formula	case	method	remark	segregation energy at the most stable site, relative to the most stable site in bulk Ru (negative = bound) [eV]
S at the symmetric tilt GB in hcp Ru with boundary plane (10-12) and tilt axis [1-210]	1.46 solute atoms per nm²	DFT-r2SCAN	this method missed its lab check	-1.46